DFT results

compound & system & method & remark & result \\
\hline
o-ZrO₂ (Pca2₁, polar) & (001) film, biaxial strain ε = -1%, uniform switching, spacer layer becoming polar and polar layer becoming spacer & RPA@r2SCAN on r2SCAN+rVV10 geometries & not checked against measurements & switching barrier 47.4 meV per formula unit \\
polar orthorhombic (Pca21) ZrO2 with Sn on 6.25% of the cation sites & stress-free, one quasi-random Zr30Sn2O64 cell, uniform polarization reversal with the polar and spacer layers swapping roles & r2SCAN+rVV10 & not checked against measurements; another path to the same state is lower & switching barrier 82.6 meV per formula unit \\
polar orthorhombic (Pca21) ZrO2 with Al on 3.12% of the cation sites, Y on 3.12% of the cation sites and compensating vacancies on 1.56% of the O sites & stress-free, one quasi-random Zr30AlYO63 cell, lowest unconstrained path found for polarization reversal in 32 formula units & HSE06 on r2SCAN+rVV10 geometries & not checked against measurements & switching barrier 15.3 meV per formula unit \\
wurtzite ZnO with 33.3% Ca on the cation sublattice & no applied stress, one quasirandom Zn₃₂Ca₁₆O₄₈ supercell, single-domain homogeneous reversal by way of the h-BN-type structure & HSE06 on r2SCAN+rVV10 geometries & not checked against measurements & switching barrier 70.0 meV per formula unit \\
wurtzite Al0.67Sc0.33N with La on 8.33% of the cation sites & (0001) film at +2% biaxial strain, one quasi-random Al28Sc16La4N48 cell, uniform polarization reversal through the layered hexagonal structure & HSE06 on r2SCAN+rVV10 geometries & not checked against measurements & switching barrier 192.0 meV per formula unit \\
polar orthorhombic (space group No. 29) HfO₂ co-substituted with Gd (3.12% of cation sites) and Sc (3.12% of cation sites) plus compensating O-site vacancies (1.56% of O sites) & no applied stress, one quasirandom Hf₃₀GdScO₆₃ supercell, single-domain homogeneous reversal, Pbcm-mediated, O crossing from one side of the cation planes to the other & r2SCAN+rVV10 & not checked against measurements & switching barrier 164.8 meV per formula unit; energy of the reversed state relative to the start, with the dopants left in place 3.5 meV per formula unit; spontaneous polarization (half the charge switched along c) 67.2 μC/cm² \\
Co-substituted polar orthorhombic Hf₀.₅Zr₀.₅O₂ with Co on 3.12% of cation sites and 1.56% of the O sites vacant to compensate it & no applied stress, one quasirandom Zr₁₆Hf₁₅CoO₆₃ supercell, single-domain homogeneous reversal, Pbcm-mediated, O crossing from one side of the cation planes to the other & HSE06 on r2SCAN+rVV10 geometries & not checked against measurements & switching barrier 172.2 meV per formula unit \\
Co-substituted polar orthorhombic HfO₂ with Co on 3.12% of cation sites and 1.56% of the O sites vacant to compensate it & σ = 0, Hf₃₁CoO₆₃ SQS (one configuration), homogeneous P reversal through P4_2/nmc & HSE06 on r2SCAN+rVV10 geometries & not checked against measurements & switching barrier 61.8 meV per formula unit \\
Sr-substituted polar orthorhombic Hf₀.₅Zr₀.₅O₂ with Sr on 3.12% of cation sites and 1.56% of the O sites vacant to compensate it & cell relaxed to zero stress, single Zr₁₆Hf₁₅SrO₆₃ SQS, lowest-energy polarization inversion path found with no imposed uniformity, 32 f.u. & r2SCAN+rVV10 & not checked against measurements & switching barrier 45.4 meV per formula unit \\
Y-substituted polar orthorhombic Hf₀.₅Zr₀.₅O₂ with Y on 6.25% of cation sites and 1.56% of the O sites vacant to compensate it & (001)-oriented film at -3% biaxial strain, single Hf₁₅Zr₁₅Y₂O₆₃ special quasirandom structure, lowest unconstrained polarization-switching path found for 32 formula units & r2SCAN+rVV10 & not checked against measurements; the path passes a structure below both polar states & switching barrier 25.5 meV per formula unit \\
wurtzite AlN with 16.7% Gd on the cation sublattice & uniform switching path through layered-hexagonal, (0001) film, ε_biax = -1%, one quasirandom Al₄₀Gd₈N₄₈ cell & r2SCAN+rVV10 & not checked against measurements & switching barrier 493.3 meV per formula unit; energy of the reversed state relative to the start, with the dopants left in place 8.4 meV per formula unit \\
orthorhombic (oIII, Pca2_1) HfO₂ with 1.56% of its oxygen sites left vacant without charge compensation & unstressed, Hf₃₂O₆₃ simulation cell, polarization switching of 32 f.u. along the lowest unconstrained path identified & HSE06 on r2SCAN+rVV10 geometries & not checked against measurements; a path that begins at a vacancy wasn't tried & switching barrier 70.7 meV per formula unit \\
wurtzite ZnO with 33.3% Mg on the cation sublattice & no applied stress, one quasirandom Zn₃₂Mg₁₆O₄₈ supercell, single-domain homogeneous reversal by way of the h-BN-type structure & DFT-PBEsol & not checked against measurements & switching barrier 59.3 meV per formula unit; energy of the reversed state relative to the start, with the dopants left in place -0.1 meV per formula unit \\
polar orthorhombic (Pca21) HfO2 with Ba on 3.12% of the cation sites and compensating vacancies on 1.56% of the O sites & (001) film at -1% biaxial strain, one quasi-random Hf31BaO63 cell, uniform polarization reversal with the polar and spacer layers swapping roles & r2SCAN+rVV10 & not checked against measurements & switching barrier 96.2 meV per formula unit; energy of the reversed state relative to the start, with the dopants left in place 35.9 meV per formula unit; spontaneous polarization (half the charge switched along c) 52.4 μC/cm² \\
polar orthorhombic (Pca21) HfO2 with Y on 6.25% of the cation sites, Ce on 3.12% of the cation sites and compensating vacancies on 1.56% of the O sites & stress-free, one quasi-random Hf29Y2CeO63 cell, uniform polarization reversal through the tetragonal structure & DFT (LDA) & not checked against measurements & switching barrier 57.1 meV per formula unit; energy of the reversed state relative to the start, with the dopants left in place 27.1 meV per formula unit; spontaneous polarization (half the charge switched along c) 49.7 μC/cm² \\
wurtzite ZnO with 25% Ca on the cation sublattice & no applied stress, one quasirandom Zn₃₆Ca₁₂O₄₈ supercell, single-domain homogeneous reversal by way of the h-BN-type structure & r2SCAN+rVV10 & not checked against measurements & switching barrier 71.0 meV per formula unit; energy of the reversed state relative to the start, with the dopants left in place 5.2 meV per formula unit; spontaneous polarization (half the charge switched along c) 69.7 μC/cm² \\